First-principles data

PET-OMat-S (machine-learned potential) gives a neutral missing Ti atom (VTi) (site 3 of 3) in Ti5SnN6 (C2/m) (24-atom supercell, referenced to the pure elements) a formation enthalpy of 2.28 eV.

PBE+D3 predicts that a neutral missing As atom (VAs) in AlInGa2P3As (Pm) (32-atom supercell, referenced to the pure elements) (remark: doubtful: it includes the strain energy of another functional's geometry) has a formation enthalpy of 2.37 eV.

r2SCAN+rVV10 gives a neutral missing O atom (VO) (site 2 of 3) in CrO3 (chromium trioxide) (Ama2) (O-rich limit, 32-atom supercell) (remark: doubtful) a formation enthalpy of 1.03 eV.

rev-vdW-DF2 predicts that a neutral missing Mo atom (VMo) (next to 3 S and 3 Te) in Mo2STe3 (P3m1) (24-atom supercell, referenced to the pure elements) has a formation enthalpy of 3.66 eV.

AM05 predicts that neutral Hf on the Al site (HfAl) (site 1 of 2) in hexagonal Laves phase HfAl2 (Al-rich limit, 36-atom supercell) (remark: doubtful: it includes the strain energy of another functional's geometry) has a formation enthalpy of 3.07 eV.

SevenNet-0+D3(BJ) (machine-learned potential) gives a neutral missing Zn atom (VZn) (site 3 of 3) in MgZnO2 (P3m1) (48-atom supercell, referenced to the pure elements) a formation enthalpy of 3.85 eV.

PET-OMat-S (machine-learned potential) predicts that a neutral missing In atom (VIn) (site 1 of 3) in BiIn3O6 (R3) (30-atom supercell, referenced to the pure elements) has a formation enthalpy of 5.39 eV.

MACE-MPA-0 (machine-learned potential) predicts that a neutral Cd vacancy in CdO (Fm-3m) (32-atom cell, Cd-rich) has a formation enthalpy of 3.04 eV.

PBE+D3(BJ) predicts that neutral B on the Al site (BAl) (site 2 of 2) in InAlBN3 (Cm) (36-atom supercell, referenced to the pure elements) (remark: doubtful: it includes the strain energy of another functional's geometry) has a formation enthalpy of 1.19 eV.

LAK gives a neutral missing Al atom (VAl) (site 3 of 4) in InGaAl4N6 (P3m1) (36-atom supercell, referenced to the pure elements) (remark: doubtful: it includes the strain energy of another functional's geometry) a formation enthalpy of 8.62 eV.

GGA-PBE predicts that a neutral S interstitial (S_i) in CdS (cadmium sulphide) (I-4m2) (-0.5% biaxial (001) strain, 32-atom supercell, S-rich conditions) has a formation enthalpy of 1.61 eV.

GGA-PBEsol predicts that a neutral missing La atom (VLa) in LaNi2Ge2 (I4/mmm) (25-atom supercell, referenced to the pure elements) has a formation enthalpy of 4.61 eV.

r2SCAN+D3(BJ) gives a neutral missing S atom (VS) in Hg2SO4 (mercury(I) sulfate) (P2/c) (28-atom supercell, referenced to the pure elements) a formation enthalpy of 9.10 eV.

AM05 gives a neutral Zn interstitial in SrZn2P2 (P-3m1) (30-atom cell, from the pure elements) (remark: doubtful: it includes the strain energy of another functional's geometry) a formation enthalpy of 1.94 eV.

GGA-PBE gives a neutral O vacancy (site 2 of 2) in SiO2 (Pna21) (24-atom cell, Si-rich) a formation enthalpy of 0.92 eV.

GGA-PBE gives a neutral Sc vacancy in Sc2ZnS4 (Fd-3m) (28-atom cell, from the pure elements) a formation enthalpy of 8.44 eV.

GGA-PBE predicts that a neutral missing Be atom (VBe) in antifluorite diberyllium boride (Be-rich limit, 48-atom supercell) (remark: doubtful) has a formation enthalpy of 2.82 eV.

revTPSS gives a neutral interstitial C atom (C_i) in TaVN2 (P-6m2) (36-atom supercell, referenced to the pure elements) (remark: doubtful: it includes the strain energy of another functional's geometry) a formation enthalpy of 5.78 eV.

PBE+D4 gives a neutral missing Te atom (VTe) (site 3 of 5) in MgZn4Te5 (Cm) (30-atom supercell, referenced to the pure elements) (remark: doubtful: it includes the strain energy of another functional's geometry) a formation enthalpy of 2.84 eV.

r²SCAN gives a neutral missing Na atom (VNa) in NaHF2 (sodium hydrogen difluoride) (I4/mcm) (32-atom supercell, referenced to the pure elements) a formation enthalpy of 7.20 eV.

GGA-PBEsol predicts that a neutral missing O atom (VO) (site 5 of 6) in HfZr3O8 (Pmm2) (24-atom supercell, referenced to the pure elements) has a formation enthalpy of 5.98 eV.

GGA-PBE gives a neutral O interstitial in AgCuAl2O4 (P-6m2) (32-atom cell, from the pure elements) a formation enthalpy of 0.72 eV.

PET-OMAD-S (machine-learned potential) predicts that neutral Te on the Se site (TeSe) in Cd2SeTe (P3m1) (36-atom supercell, referenced to the pure elements) has a formation enthalpy of 0.33 eV.

LAK predicts that a neutral missing Si atom (VSi) (site 4 of 5) in W3MoGeSi7 (Pmm2) (24-atom supercell, referenced to the pure elements) (remark: doubtful: it includes the strain energy of another functional's geometry) has a formation enthalpy of 2.69 eV.

r²SCAN gives neutral In on the Al site (InAl) in Al3InP4 (P-43m) (32-atom supercell, referenced to the pure elements) (remark: doubtful: it includes the strain energy of another functional's geometry) a formation enthalpy of 0.83 eV.

MACE-MPA-0 (machine-learned potential) gives a neutral missing H atom (VH) in CsCaH3 (cesium calcium hydride) (R-3m) (-1% biaxial strain in the (111) plane of the ordered structure, 45-atom supercell, referenced to the pure elements) a formation enthalpy of 0.59 eV.

GGA-PBE predicts that a neutral missing Ba atom (VBa) in BaTiO3 (BTO) (Pm) (30-atom supercell, referenced to the pure elements) has a formation enthalpy of 8.57 eV.

GGA-PBE gives neutral Te on the Se site (TeSe) in Ge4SSeTe2 (Pm) (32-atom supercell, referenced to the pure elements) (remark: doubtful: it includes the strain energy of another functional's geometry) a formation enthalpy of 0.32 eV.

optB86b-vdW gives a neutral missing Ge atom (VGe) (site 4 of 4) in Ge7Si3 (Imm2) (Si-rich limit, 30-atom supercell) (remark: doubtful: it includes the strain energy of another functional's geometry) a formation enthalpy of 2.13 eV.

r²SCAN gives a neutral missing C atom (VC) (next to 1 Nb, 2 Ta and 3 Ti) in Ti2NbTa2C5 (C2/m) (30-atom supercell, referenced to the pure elements) (remark: doubtful: it includes the strain energy of another functional's geometry) a formation enthalpy of 0.71 eV.

SevenNet-0 (machine-learned potential) predicts that a neutral missing S atom (VS) in Sr2Pb2O3S (Fmm2) (32-atom supercell, referenced to the pure elements) (remark: doubtful: it includes the strain energy of another functional's geometry) has a formation enthalpy of 2.46 eV.

MACE-MPA-0 (machine-learned potential) predicts that a neutral missing Ru atom (VRu) in RuTe2 (ruthenium ditelluride) (Pa-3) (Te-rich limit, 24-atom supercell) has a formation enthalpy of 0.44 eV.